Calculated properties

| compound | symmetry | functional | average distance from Sr to its 8 nearest neighbors [Å] | average distance from Ca to its 8 nearest neighbors [Å] |
|---|---|---|---|---|
| SrCaU2O8 | P2/m | r2SCAN meta-GGA | 2.519 | 2.466 |